DFT results

Li₂Mo₄O₁₃ (lithium tetramolybdate) (P1̄) | r2SCAN | distance to the next valence band: 0.03 eV
C1 N1 S1 Zr3 (P3̄m1) | r2SCAN | formation energy: -1.6 eV/atom
F5 Rb1 Sn1 (C2/c) | r2SCAN shifted to the HSE06 gap | refractive index at long wavelengths: 1.36 | electronic permittivity: 1.84 | refractive index at 589 nm: 1.36 | birefringence at long wavelengths: 0.013 | birefringence at 589 nm: 0.014 | Abbe number: 85
Ba2TlPb (P21/m) | r2SCAN | nearest neighbours (Tl–Pb): 3.17 Å | nearest neighbours (Ba–Pb): 3.66 Å | nearest neighbours (Ba–Tl): 3.67 Å